[MACE-MPA-0 (machine-learned potential)] Mo6 Pd1 Rh1 (Pm-3): bulk modulus = 261 GPa
[PBEsol] Ca2SrUO6 (R-3): bulk modulus = 100 GPa
[PBEsol] gamma-CsPbI3 (Pnma): bulk modulus = 13 GPa; vs measured: bulk modulus 27.7 GPa (orthorhombic Pnma, 298 K, synchrotron XRD)
[MACE-MPA-0 (machine-learned potential)] Cd1 Ir2 Sc4 (R-3m): bulk modulus = 101 GPa
[PBEsol] ScTiP2 (R-3m): bulk modulus = 125 GPa
[PBEsol] BaBi2HfO6 (R3) (remark: doubtful: the cell is unstable against strain in DFT): bulk modulus = 100 GPa
[PET-OMAD-S+D3(BJ) (machine-learned potential)] Al1 S1 (P-3m1): bulk modulus = 39 GPa
[PBEsol] La8Sb2Te4SeS (C2/m): bulk modulus = 64 GPa
[PET-MAD-S 1.6 (machine-learned potential)] Al1 N1 Nb3 (Cmcm), fixed Nb3GaN cell: bulk modulus = 207 GPa
[r2SCAN] Mo1 O2 (Pa-3): bulk modulus = 279 GPa
[r2SCAN] Al1 Y1 Zn2 (Fm-3m): bulk modulus = 80 GPa
[PET-OMat-S (machine-learned potential)] Mo1 Si2 Ta2 (P4/mbm): bulk modulus = 208 GPa
[PET-OMat-S (machine-learned potential)] Ca2BiI (P4/mmm): bulk modulus = 28 GPa
[r2SCAN] Au1 Cs2 P1 (Cmcm): bulk modulus = 19 GPa
[PBEsol] Ga1 Sn2 Ti3 Zr3 (P-62m): bulk modulus = 122 GPa
[PBEsol] Mg3Y2LuN3O3 (C2/m), on the lattice of Mg3LuSc2N3O3: bulk modulus = 255 GPa